First-principles data

Crystal & Symmetry & Case & Theory & Remark & Result \\
\hline
PtCu6Zn & P4/mmm & neutral Pt vacancy, 32-atom cell & r2SCAN+D3(BJ)-ATM+SOC & - & mean density of states in a window of roughly ±0.4 eV centred on E_F 0.312 states/eV per atom \\
Pd2Cu2Sn (110) surface & No. 12 & film thickness 10.1 Å & DFT (PBEsol) & - & calculated VBM–CBM gap 0.0 eV \\
InGaS2Se & No. 36 & 2D sheet, 2L & SCAN+rVV10 & - & E_vac − E_CBM 4.6 eV \\
CsSnBi (10-10) surface & No. 186 & film thickness 4.0 Å & HSE03 & - & calculated VBM–CBM gap 0.6 eV \\
Sr3BiS4 & No. 139 & - & MACE-MPA-0 (machine-learned potential) & - & C44 16.77 GPa; VRH Poisson's ratio 0.290; polycrystalline longitudinal sound velocity 4.228 km s⁻¹; aggregate shear-wave velocity V_S 2.298 km s⁻¹; θ_D^el 254.4 K \\
RhCoNi4Al6 & No. 25 & neutral V_{Ni} defect (site 4 of 4), 24-site supercell & PBEsol+DMFT & - & largest long-lived d-shell local moment in the paramagnetic state 0.340 μB; largest instantaneous d-shell magnetic moment 1.357 μB \\
Ta3V2CN4 & No. 187 & - & BEEF-vdW & - & mean density of states in a window of roughly ±0.4 eV centred on E_F 0.418 states/eV per atom \\
AgCu & No. 166 & Cd_{Ag} defect (site 3 of 3), dopant: Cd, 20% & MS0 & - & mean density of states in a window of roughly ±0.4 eV centred on E_F 0.284 states/eV per atom \\
ordered Sn0.5Si0.5O2 & No. 109 & - & DFT (PBEsol) & - & crystal density 5.811 g/cm^3; avg. NN distance r_NN 1.813 angstrom; length of lattice vector a 6.381 angstrom; lattice parameter c 5.916 angstrom; mean separation ⟨d⟩ between silicon and its 6 closest neighbors 1.843 angstrom; mean separation ⟨d⟩ between tin and its 6 closest neighbors 2.034 angstrom \\
Bi3SbS6 & - & (110) thin film, film thickness ~8 Å, plane indexed on the ordered lattice & hybrid DFT (HSE06) & - & calculated VBM–CBM gap 1.3 eV \\
YbNi2P2 & No. 69 & - & DFT (r2SCAN) & - & K_0 143 GPa \\
LiH3O2 & No. 12 & - & SG4 & - & m_e* 0.56 mₑ \\
Sn4PtSe10 & P-3m1 & - & r2SCANh+SOC & - & calculated max. energy gap near E_F 0.585 eV; calculated HOMO-LUMO gap 0.585 eV \\
ScZrSe & No. 129 & - & PET-OMat-S (machine-learned potential) & without LO-TO splitting & top zone-centre optical mode 220 cm^-1 \\
Sr2Ag2Ge (010) surface & No. 15 & film thickness 11.9 Å & rev-vdW-DF2 & doubtful: it includes the strain energy of another functional's geometry & surface energy per unit area 0.8 J/m^2 \\
MnIr4 & I4/m & (001) surface, 5.7 Å film & HSEsol & not the ground state & electron work function 5.3 eV \\